r2SCAN+rVV10//rev-vdW-DF2 predicts that the reaction Rh(CF3C(O)CC(CF3)O)* → Rh* + CF3C(O)CC(CF3)O* on Rh(211) (remark: this method puts whole depositions too far uphill; the slab's lower magnetic state isn't used) has an energy change of the surface reaction, each species adsorbed on its own of 0.06 eV.
rev-vdW-DF2 gives the elementary step CH₂OH* → CHOH* + H* on O-covered Ru(0001) with 3.9 preadsorbed O atoms per nm² (in-plane cell area 1.02 nm²) (remark: not checked against measurements) an energy change of the surface reaction, each species adsorbed on its own of -0.19 eV.
RPBE//rev-vdW-DF2 gives the reaction Pt(CH2CHCH2)2* → Pt(CH2CHCH2)(CH2CHCH)* + H* on Si-terminated PtSi(011) (axes b < a < c) (remark: this method puts whole depositions too far uphill) an energy change of the surface reaction, each species adsorbed on its own of -0.20 eV.
RPBE//rev-vdW-DF2 gives the reaction AlI* → Al* + I* on the Al/Ni-terminated NiAl(110) surface (remark: this method puts whole depositions too far uphill) an energy change of the surface reaction, each species adsorbed on its own of 0.87 eV.